## (001) MoRu₆Al₅ surface in Immm, 19.0 Å thick
vdW-DF3-opt2 results
electronic density of states near the Fermi level (within about 0.2 eV): 0.571 states/eV per atom